Calculated properties

According to HSE06-D3(BJ), the band of the bend of OH bonded to Hf and Si (the higher in wavenumber of 2 such; one mode per cell) at the reacting site before the step (O)2HfCl2* + H2O → (O)2HfCl(OH)* + HCl (earlier: HfCl4 binds at O-H and loses Cl as HCl, then the grafted group loses Cl as HCl to another O-H) on a-SiO$_{2}$ terminated by OH at an areal density of 4.1 nm⁻² (1.5 nm² surface cell) (remark: not checked against measurements; one small patch, and a learned potential made the glass) has an IR intensity per cell with the field normal to the surface of 63 km/mol.